Computed values

[HSE06] monoclinic hafnium oxide (P2₁/c), S-on-O substitution next to a Zr-on-Hf substitution, charge +1, spin 1/2, on the O site with 3 Hf at a mean 2.08 Å, about C1 symmetry, nucleus: Hf with 6 O at 2.06 to 2.18 Å and 1 S at 2.44 Å, 2.44 Å from the atom with the most spin (remark: this charge is never the stable one): spin-up minus spin-down electron count in the atom's Voronoi cell = -0.002 electrons, p contribution to the site's PAW-sphere spin magnetisation = -0.001 electrons, integrated d spin density inside the atomic PAW sphere = -0.003 electrons
[r2SCAN on HSE06 geometries] monoclinic zirconia, C-on-O substitution next to a Sr-on-Zr substitution, charge -1, spin 1/2, on the O site with 3 Zr at a mean 2.09 Å, about C1 symmetry, nucleus: O with 3 Zr at 2.07 to 2.10 Å, 2.76 Å from the atom with the most spin: spin-up minus spin-down electron count in the atom's Voronoi cell = 0.031 electrons
[HSE06] zinc-blende InP (F-43m), interstitial H, charge 0, spin 1/2, about C3v symmetry, nucleus: In with 3 P at 2.58 Å, with the most spin (remark: this charge is never the stable one): spin-up minus spin-down electron count in the atom's Voronoi cell = 0.365 electrons, PAW-sphere s spin population of the atom = 0.139 electrons, p contribution to the site's PAW-sphere spin magnetisation = 0.187 electrons, integrated d spin density inside the atomic PAW sphere = 0.001 electrons
[r2SCAN on HSE06 geometries] wurtzite gallium nitride, As-on-N substitution next to a F-on-N substitution, charge +1, spin 1/2, about C1 symmetry, nucleus: F with 3 Ga at 1.99 to 2.29 Å, part of the defect, 2.54 Å from the atom with the most spin (remark: this charge is never the stable one): spin-up minus spin-down electron count in the atom's Voronoi cell = 0.096 electrons
[r2SCAN on HSE06 geometries] monoclinic gallium oxide, Cd-on-Ga substitution, charge +1, spin 1, on the Ga site with 6 O at a mean 2.00 Å, about Cs symmetry, nucleus: O with 3 Ga at 1.89 to 2.13 Å and 1 Cd at 2.13 Å, 2.99 Å from the atom with the most spin: spin-up minus spin-down electron count in the atom's Voronoi cell = 0.247 electrons
[r2SCAN on HSE06 geometries] 4H-silicon carbide (P6₃mc), Mg-on-Si substitution next to interstitial C, 4H polytype, charge +1, spin 1/2, on the quasi-cubic site of Si, about Cs symmetry, nucleus: C with 1 C at 1.52 Å and 3 Si at 1.91 to 1.95 Å, 1.52 Å from the atom with the most spin: spin-up minus spin-down electron count in the atom's Voronoi cell = 0.060 electrons
[PBEsol on HSE06 geometries] cubic yttrium oxide, Ca-on-Y substitution next to a F-on-O substitution, charge -1, spin 1/2, on the Y site with 6 O at a mean 2.28 Å, about C1 symmetry, nucleus: Y with 6 O at 2.27 to 2.34 Å, 3.83 Å from the atom with the most spin: spin-up minus spin-down electron count in the atom's Voronoi cell = 0.113 electrons
[DD-PBE0 on HSE06 geometries] hexagonal lanthanum oxide (P-3m1), Mn-on-La substitution, charge +2, spin 1, about C3v symmetry, nucleus: La with 7 O at 2.35 to 2.73 Å, 4.03 Å from the atom with the most spin, mean of 6 alike: spin-up minus spin-down electron count in the atom's Voronoi cell = 0.000 electrons